First-principles data

formula	symmetry	case	functional	remark	result
unsupported (001) nanosheet comprising 6 cationic layers of antipolar Pbca-ZrO2	-	hkl for a 10.1 × 5.3 × 5.1 Å cell, ε_biax = -3%, bare	r2SCAN+rVV10	not checked against measurements	mean nearest-neighbor cation–anion distance in cation layer 1 from the surface (two-face average) 2.062 angstrom; mean nearest-neighbor cation–anion distance in cation layer 2 from the surface (two-face average) 2.124 angstrom; mean nearest-neighbor cation–anion distance in cation layer 3 from the surface (two-face average) 2.124 angstrom
low-density amorphous InGaZnO4 (5.53 g/cm³)	-	O atom (bonded to 2 In, 1 Ga and 1 Zn; 3.73 Å from the defect) at interstitial H (charge -1; as a hydroxyl; nearest metals In at 2.5 Å, Ga at 2.6 Å, In at 2.8 Å, In at 2.8 Å and Zn at 2.9 Å)	LAK on r2SCAN geometries	such values missed their lab check; a learned potential made the glass; it may ionize in a larger cell; metals trap two of the electrons, and in HSE06 such forms are almost never as stable as charge +1	electric quadrupole coupling constant C_Q of the O-17 nucleus 4.59 MHz
reaction TaF2(g) + e⁻ → TaF⁻(g) + F(g)	-	-	r2SCAN-D4//ωB97X-D3(BJ)	not checked against measurements; a ground state's spin is unsure	thermochemical threshold at 0 K 6.18 eV
O2 on CH2CHCHCH2-precovered Ru(0001) (2.0 CH2CHCHCH2/nm²)	-	1.02 nm² of surface per periodic cell	rev-vdW-DF2	this method missed its lab check on clean surfaces; an adsorbed state may be short-lived	energy of adsorption (negative = exothermic) -2.29 eV
elemental silicon (Si)	#194	shear displacement of 1/3[-12-10] across the (10-10) slip plane, slip between the closely spaced atomic planes, d = 1.11 Å	HSE06 on r2SCAN geometries	not checked against measurements	unstable stacking energy, atoms relaxed only perpendicular to the fault plane 2391 mJ/m²
reaction Mo((CH3)3CN)2(N(CH3)2)(NH2)* → Mo((CH3)3CN)2(N(CH3)2)(NH)* + H* on Mo/N-terminated β-Mo2N(001)	-	-	r2SCAN+rVV10//rev-vdW-DF2	the same calculation in rev-vdW-DF2 missed its lab check; the program warned about an electronic state	transition-state energy relative to the adsorbed reactant 1.51 eV
O(2×1)/Mo(110) with threefold-hollow adsorption at θ_O = 0.5	-	surface Mo atom (bonded to 10 Mo, and to Cl and Ti of the adsorbate; 1.1 Å below the adsorbate-free surface's top heavy atom) beside reacted TiCl4 (split into Cl2Ti (on Mo and O) and 2 × Cl (on Mo)), θ = 0.89 nm⁻²	r2SCAN on r2SCAN+rVV10 geometries	other products may be lower	ground-state Bader charge of Mo 0.17 e; final-state Bader charge of Mo, including the core-hole charge -0.26 e
the gas-phase dissociative electron attachment e⁻ + SiCl3(StBu) → SiCl3 + StBu⁻	-	-	ωB97M-V//ωB97X-D3(BJ)	not checked against measurements	thermochemical threshold at 0 K 1.75 eV